Calculated properties

Within r²SCAN+U+rVV10, C14H26MnO20S2 [#2] is found to have a volume of 9.2 Å³/atom. BaSrIn2Cl6 [R3] was studied in r²SCAN+rVV10 shifted to the HSE06 gap, where its n(E ⊥ c) at 589 nm equals 1.97 and its real part of the refractive index for E ∥ c at 589 nm equals 2.01. Within r2SCAN meta-GGA, Sc3Rh4In [R-3m] is found to have a worst-axis resistivity scaling figure of merit ρ0 × λ of 44.7 ×10⁻¹⁶ Ω m². Within r2SCAN meta-GGA, In3Zn4MgCa2 [#115] is found to have a D(EF) of 0.40 per eV per atom. GaNa3K6P4 [#194] was studied in HSE06 hybrid DFT, where its computed Eg^dir equals 1.74 eV and its computed SOC-corrected band gap equals 1.71 eV. Within r²SCAN+U, MoLi2Na2O4 [#2] is found to have a first-neighbor distance r(Li–O) of 1.92 Å, a first-neighbor distance r(Mo–O) of 2.02 Å and a first-neighbor distance r(Na–O) of 2.32 Å. Within r2SCAN meta-GGA, Co3CaP2 [#12] is found to have a formation energy per atom of -0.67 eV atom⁻¹. Within r²SCAN+U, MnTa2O6 [Pbcn] is found to have an EFG Vzz (Mn) of -2.53 ×10²¹ V/m², an asymmetry parameter of the electric field gradient at Mn of 0.05, a modulus of the manganese nuclear quadrupole coupling e²Qq/h of 20.2 MHz and a frequency of the uppermost Mn NQR line of 6.06 MHz. ThPbLi2Te4 [#10] was studied in r²SCAN+rVV10, where its Te 5s electron count per atom (filled states) equals 1.7, its DOS-weighted average of E − E_VBM over occupied Te 5s states equals -10.53 eV, its Te 5p electron count per atom (filled states) equals 4.6 and its DOS-weighted average of E − E_VBM over occupied Te 5p states equals -2.02 eV. Pt5Sr2Si4 [#69] was studied in r2SCAN meta-GGA, where its reflectivity for light of wavelength 450 nm equals 40 %, its reflectivity for light of wavelength 550 nm equals 46 %, its reflectivity for light of wavelength 633 nm equals 51 % and its reflectivity for light of wavelength 650 nm equals 51 %. Within r²SCAN+U, MnMgLa2O6 [#12] is found to have an O 2p electron count per atom (filled states) of 5.0 and a DOS-weighted average of E − E_VBM over occupied O 2p states of -1.93 eV. Sn5Co6B2 [#189] was studied in r2SCAN meta-GGA, where its bulk modulus B0 equals 159 GPa. Within r2SCAN meta-GGA, LaYAl [P-6m2] is found to have a formation energy per atom of -0.27 eV atom⁻¹. Within r²SCAN+rVV10, ZnSb [Imm2] is found to have a density of states at the Fermi level with spin-orbit coupling of 0.24 per eV per atom. Within r2SCAN meta-GGA, Ga2RhCa2 [#12] is found to have a worst-axis resistivity scaling figure of merit ρ0 × λ of 54.7 ×10⁻¹⁶ Ω m². Within r2SCAN meta-GGA, Hg2PbO4 [#12] is found to have a me* of 0.32 m_0.